Computed values

compound & case & method & remark & pre-reaction adsorption energy, negative for a bound state [eV] & reaction energy ΔE = E(separated products) − E(separated reactants) [eV] & reaction energy to the adsorbed products, referenced to the separated reactants, excluding desorption [eV] & desorption energy of the product molecule [eV] \\
\hline
Si(111):H with one H per top Si & etch step (*Si)3SiH + H2O(g) → (*Si)3Si(OH) + H2(g) (H2O replacing H), 1.15 nm² surface cell & ωB97M-V//r2SCAN+rVV10 & not checked against measurements & -0.11 & -0.54 & -0.58 & 0.05 \\